Simulation summary

- Mo1 Nb1 Se6 V2 (R3, rhombohedral): PBEsol (remark: doubtful) net spin moment 0.17 μB/atom
- O6 Pb1 Ru2 Sr1 (I-42m, tetragonal): vdW-DF-cx net spin moment 0.30 μB/atom
- Fe1 Ir2 O9 Sr3 (Cmcm, orthorhombic): PBE+U net spin moment 0.00 μB/atom
- Ag1 Al2 Co1 (P4/mmm, tetragonal): PBEsol net spin moment 0.12 μB/atom
- NbVMn (Imma): LDA (VWN) net spin moment 0.00 μB/atom
- Cu2 Pt1 Rh1 (P4/mmm, tetragonal), constrained to the RhPtAl2 lattice: PBE net spin moment 0.18 μB/atom
- Co1 Cu1 Li4 O4 (P2/m, monoclinic), -0.5% (001) biaxial strain: RPBE net spin moment 0.12 μB/atom
- Cu1 H12 N2 O6 Sn1 (P-1, triclinic), +3% biaxial strain in (100), no Poisson relaxation: rev-vdW-DF2 net spin moment 0.05 μB/atom
- O3-KCrS2: PBE net spin moment 0.75 μB/atom
- rhombohedral LaMnO3: HSE06 net spin moment 0.80 μB/atom
- CrFeSb8 (C2/c): PBE net spin moment 0.35 μB/atom
- MnFeCo (I4mm), -2% uniaxial strain along [110]: vdW-DF-cx (remark: doubtful) net spin moment 0.29 μB/atom
- F4 Fe1 K1 Na1 (I4mm, tetragonal), pressure: 6 GPa: PBEsol net spin moment 0.00 μB/atom
- Co3 Fe2 Pt3 (P-4m2, tetragonal): PBE net spin moment 1.52 μB/atom
- Cu1 Ni1 Pd1 Sn1 (F-43m, cubic), constrained to the CuPdNiGa lattice: PBEsol net spin moment 0.00 μB/atom
- Co2 Mo1 (Fd-3m, cubic): BLYP net spin moment 0.41 μB/atom